Q: What does GGA-PBEsol give for PdAu2In3Sn (P-1) (remark: doubtful: the cell and its end members may not have kept one structure)?
A: The ΔH_mix relative to PdAu2Sn4 (C2/m) and PdAu2In4 (C2/m) is -0.309 meV atom⁻¹.

Task: estimate the r²SCAN result for Pd2Au4InSn7 (P1) (remark: doubtful: it includes the strain energy of another functional's geometry).
Answer: ΔH_mix relative to PdAu2Sn4 (C2/m) and PdAu2In4 (C2/m) 3.177 meV atom⁻¹